Computed values

* amorphous-phase InGaZnO₄, Zn atom (bonded to 3 O and 1 H; to 4 O without the defect; 1.79 Å from the defect) at interstitial H (charge -1; as H on metal; nearest metals Ga at 1.7 Å, Zn at 1.8 Å, Ga at 2.9 Å, Zn at 2.9 Å and Ga at 3.2 Å): LAK on r2SCAN geometries (remark: such values missed their lab check; a learned potential made the glass; usually not the lowest form at this charge) C_Q (e²qQ/h) of ⁶⁷Zn 24.8 MHz